Calculated properties

Within DFT-PBEsol, Ba4CaTe5 [I4/mmm, #139] (+0.8% biaxial strain parallel to (110)) is found to have a calculated lowest direct band-gap energy E_dir of 1.420 eV. Within DFT (LDA), Pb2AlNbO6 [Fm-3m, #225] is found to have a calculated lowest direct band-gap energy E_dir of 2.557 eV.